Computed values

Sr5As3H (space group P6_3/mcm) / DFT (LDA) / hole conductivity effective mass (directional harmonic mean): 0.206 m_e
CdSn3O4 (space group Pmm2), P = 3 GPa / r2SCAN+D3(BJ) / length of lattice vector a: 3.701 Å / unit cell dimension b: 7.636 Å / c: 4.478 Å / mass per unit volume: 6.986 g/cm3 / mean NN distance: 2.157 Å / minimum first-shell coordination distance d_min of Cd: 2.221 Å
Fe3Pt3Pd2Ni4 (space group Pmm2) / PET-OMat-S (machine-learned potential) / cell volume per atom: 13.1 A^3/atom
KLaCrO3 (space group Imm2) / DFT-HSE06 (remark: not the ground state) / maximum spin magnetic moment on a single atom: 2.770 μB
ordered Sn0.5Ge0.5O2 (space group Cmmm), +0.5% axial strain in the [100] direction / DFT-PBE / length of lattice vector a: 6.560 Å / unit cell dimension b: 6.650 Å / c: 3.080 Å / mass per unit volume: 6.313 g/cm3 / mean NN distance: 1.956 Å / minimum first-shell coordination distance d_min of Ge: 1.919 Å
AlB2P3 (space group P3m1) / r2SCAN+D3(BJ) / computed energy band gap: 0.00 eV
LiLaO2 (space group P4/mmm) / PBE+D3(BJ) / cell volume per atom: 12.7 A^3/atom
InGa3Al2As6 (space group C2) / DFT-PBE / hole conductivity effective mass (directional harmonic mean): 0.094 m_e